{"formula": "Ca2Cu4Si3P", "sg": "P4mm", "case": "As_{P} defect, 1-in-4 replacement", "xc": "r²SCAN", "lattice constant a [Å]": 4.012, "lattice constant c [Å]": 9.921, "mean distance from the doped site to its 5 nearest neighbours [Å]": 2.487, "change in volume per atom [%]": 0.832}